Simulation summary

formula	space group	system	theory	remark	result	expt.
monoclinic MoPt2O4	P2/c	-	r2SCAN	-	K_0 153 GPa	-
LiMg2SbP	Cm	(111) surface	r2SCAN+rVV10	-	surface energy 0.66 J/m^2	-
hexagonal calcium metaborate	P63	-	LDA	-	formation energy per atom -3.08 eV atom⁻¹	CaB2O4 (Pbcn): formation enthalpy -2022.1 kJ/mol (298 K)
tetragonal Bi6NiLa2	P-4m2	-	r2SCAN	-	mass density 9.62 g cm⁻³; energy relative to competing phases 72 meV atom⁻¹; cohesion energy 3.42 eV atom⁻¹; electronic DOS g(E_F) 0.49 per eV per atom	-
hexagonal Nb3C2Se	P63/mmc	-	PBEsol	-	total magnetic moment per atom 0.00 μ_B/atom	-
trigonal ScCs3Si2O6F2	P-3m1	-	r2SCAN	-	G-modulus 27 GPa; Young's modulus (Y) 72 GPa	-
monoclinic NbTiSrTl5Se8	P21	(20-1) slab	r2SCAN+rVV10	-	surface energy 0.30 J/m^2	-
monoclinic CuBF5	P21/c	-	r2SCAN	-	G-modulus 13 GPa; Young's modulus (Y) 31 GPa	-
tetragonal SnMg6Ca3GeSi3	P4mm	-	r2SCAN	-	G-modulus 37 GPa; Young's modulus (Y) 90 GPa	-
rhombohedral Pr3Ca2As4Br	R-3m	temperature: 300	Boltzmann equation in r2SCAN+rVV10	-	mode-averaged phonon linewidth normalized by frequency at 300 K in r2SCAN with van der Waals corrections 1.3 %; off-diagonal share of the lattice thermal conductivity at 300 K from r2SCAN Boltzmann transport 3.96 %	-
rhombohedral BeLiP	R3m	bands: hse06, direction: fastest, kelvin: 300, field: 100, length: 50, deformation: 0.79	ensemble Monte Carlo (on r2SCAN's valleys corrected by HSE06, with an input set by hand)	with an input chosen by hand	longitudinal electron mobility (∥ E, Monte Carlo) 420 cm2/V·s	-
rhombohedral ordered LaGa0.5Al0.5O3	R-3	temperature: 300	r2SCAN	-	r2SCAN-BTE phonon thermal conductivity at 300 K, maximised over all directions 5.51 W/(m K); average LTC at 300 K excluding isotope scattering, from r2SCAN Boltzmann transport calculations 4.75 W/(m K); four-phonon contribution to the total scattering rate of heat-carrying phonons at 300 K (BTE, r2SCAN) 12.9 %; r2SCAN BTE mean free path Λ_50 at 50% thermal conductivity accumulation at 300 K 4.6 nm; κ_L along a at 300 K (BTE, r2SCAN) 4.36 W/(m K); lattice thermal cond. κ_latt ∥ b (T = 300 K, r2SCAN, Boltzmann eq.) 4.36 W/(m K)	-
orthorhombic Lu3As2Se	Immm	-	r2SCAN	-	G-modulus 62 GPa; Young's modulus (Y) 151 GPa	-
tetragonal MnRbP	P4/nmm	-	r2SCAN+rVV10	-	V/N 24.1 Å3/atom	-
cubic CaTe2	Pa-3	-	HSE06	-	calculated smallest direct gap 2.64 eV	-
Zn2SiAs2Se	I-4m2	-	r2SCAN	-	V/N 21.9 Å3/atom	-
triclinic Ga3OBr5	P-1	(110) slab	r2SCAN+rVV10	-	surface energy 0.22 J/m^2	-
hexagonal TaNaO2	P-6m2	start: r²SCAN	GW (G₀W₀@r2SCAN)	-	calculated energy band gap 2.21 eV	-
orthorhombic copper(II) niobate	I222	temperature: 300	HSE06	-	HSE06-BTE ratio of four-phonon to total scattering for heat-conducting modes at T = 300 K 8.1 %; mean free path above which phonons carry half of the heat at 300 K (Boltzmann transport, HSE06) 19.6 nm	-
hexagonal BeHfC	P63/mmc	-	r2SCAN	-	V/N 10.0 Å3/atom	-
GeSbTe3	R3m	-	r2SCAN+D4	-	total magnetic moment per atom 0.00 μ_B/atom	-
tetragonal MnNaAs	P4/nmm	-	HSE06	-	calculated energy band gap 1.63 eV	-
LaMgAlS4	Imma	-	r2SCAN	-	R(58.4 nm) from TDDFT 6 %; R(30.4 nm) from TDDFT 0.34 %; 1/α at 58.4 nm (TDDFT) 16.5 nm; 1/α at 30.4 nm (TDDFT) 133.1 nm	-
PtTe5	P-3m1	-	r2SCAN+D4	-	total magnetic moment per atom 0.00 μ_B/atom	-
monoclinic Cu21OTe16	Pm	-	r2SCAN	-	mass density 7.23 g cm⁻³; energy relative to competing phases 49 meV atom⁻¹; cohesion energy 3.26 eV atom⁻¹; electronic DOS g(E_F) 0.42 per eV per atom	-
zinc-blende gallium(III) phosphide	F-43m	(331) slab	r2SCAN+rVV10	may be polar	surface energy 1.38 J/m^2	GaP (F-43m): surface energy 2 J/m² (single crystal, (111) face, indentation bend fracture)
TeSeO4	P42/m	-	the Bethe-Salpeter equation (on r2SCAN's bands)	-	lowest singlet exciton binding energy from the Bethe–Salpeter equation 0.659 eV; energy separation from S_1 to the first bright excitonic state 0.000 meV; energy spacing from the lowest singlet exciton (S_1) to the first nondark one 0.000 meV; total oscillator strength per unit volume of the lowest-energy bright exciton 5.14 per nm³; f_osc (first bright exciton, optimal polarization) 15.4 per nm³; exciton singlet–triplet splitting 508.9 meV	-
cubic barium aluminum niobate	Fm-3m	-	r2SCAN	-	first-step mass uptake from ice 1.2 %	-
trigonal Fe2ThP2	P3221	-	r2SCAN	-	K_0 141 GPa	-
tetragonal Zr2ScN3	P4/nmm	(110) slab	r2SCAN	-	work function Φ 2.10 eV	-
Ca2FeOsO6	Pna21	-	r2SCAN+U with independent particles and r2SCAN+U's gap, at long wavelengths	-	static birefringence Δn (IPA) 0.171; long-wavelength refractive index (IPA) 2.65	-
tetragonal SnZnRu4Ta2	I41/amd	(102) slab	r2SCAN	-	surface energy 2.48 J/m^2	-